Calculated properties

unmodified iridium (111), ordered monolayer of the amine C6H7N (R-NH2 → RNH2*, R = phenyl), grafting density 5.24 molecules/nm², 2 per simulation cell
functional: rev-vdW-DF2
remark: this kind of calculation missed its lab check; not every molecule is bonded to the surface
film thickness from the topmost atom of the uncoated substrate to the topmost atom of the monolayer, ignoring hydrogen: 6.3 angstrom

clean α-Al₂O₃(11̄02) surface, ordered monolayer of the alcohol C18H38O (R-OH → RO* + H*, R = octadecyl, H* on a surface anion), grafting density 2.74 molecules/nm², 2 per simulation cell
functional: rev-vdW-DF2
remark: this kind of calculation missed its lab check
film thickness from the topmost atom of the uncoated substrate to the topmost atom of the monolayer, ignoring hydrogen: 12.4 angstrom

clean RuAl(110), ordered monolayer of the thiol C6H5F9S (R-SH → RS* + ½ H2, R = 1H,1H,2H,2H-perfluorohexyl), grafting density 2.66 molecules/nm², 1 per simulation cell
functional: rev-vdW-DF2
remark: this kind of calculation missed its lab check; r2SCAN+rVV10's magnetism here may be an artefact
film thickness from the topmost atom of the uncoated substrate to the topmost atom of the monolayer, ignoring hydrogen: 7.8 angstrom

unmodified platinum (111), ordered monolayer of the carboxylic acid C11H5F17O2 (R-COOH → RCOO* + ½ H2, R = 1H,1H,2H,2H-perfluorodecyl), grafting density 3 molecules/nm², 1 per simulation cell
functional: rev-vdW-DF2
remark: this kind of calculation missed its lab check
film thickness from the topmost atom of the uncoated substrate to the topmost atom of the monolayer, ignoring hydrogen: 13.0 angstrom